Computed values

(1 0 3)-oriented AgCuAl2S4 surface in I-42m, a half layer of Ag termination above S, from the bulk band edges / HSE / E_vac − E_VBM: 6.03 eV
BaAl4S7 in Pmn21, (110) surface, ending in S over Ba, from the bulk band edges / r²SCAN / E_vac − E_VBM: 6.32 eV
(0 1 0)-oriented CaLaFe2O6 surface in Pmn21, 2 O termination above Ca, from the bulk band edges / HSE / E_vac − E_VBM: 5.94 eV
(0 0 1)-oriented BiFe(SeO3)3 surface in P212121, Se termination above O, from the bulk band edges / HSE / E_vac − E_VBM: 7.34 eV
CaP4 in P21/c, (10-2) surface, ending in P over P and Ca, from the bulk band edges / HSE / E_vac − E_VBM: 4.52 eV
Bi2MnS4 in C2/m, (31-2) surface, ending in S over Bi, S and BiS2, from the bulk band edges / r²SCAN / E_vac − E_VBM: 4.77 eV
(0 1 0)-oriented lead tetroxide surface in Pbam, Pb (out of PbO) termination above O (out of PbO) and O, from the bulk band edges / r²SCAN / E_vac − E_VBM: 4.26 eV
(1 1 -1)-oriented LaBiO4 surface in C2/c, O termination above Bi, from the bulk band edges / HSE / E_vac − E_VBM: 8.07 eV
(0 0 1)-oriented orthorhombic-I hafnium dioxide surface, O termination above O and Hf, from the bulk band edges / HSE / E_vac − E_VBM: 9.13 eV
(0 1 0)-oriented tellurium(IV) oxide surface in C2/c, Te termination above 2 O, from the bulk band edges / r2SCAN+rVV10 / E_vac − E_VBM: 5.36 eV
(1110)-oriented MgHg4Te5 surface in I-4m2, MgHg4Te5 termination above MgHg4Te5, from the bulk band edges / r2SCAN+rVV10 / E_vac − E_VBM: 5.19 eV
GaMo4Te4Se4 in F-43m, (100) surface, ending in Te2Se2 over 2 Mo, from the bulk band edges / r²SCAN / E_vac − E_VBM: 5.19 eV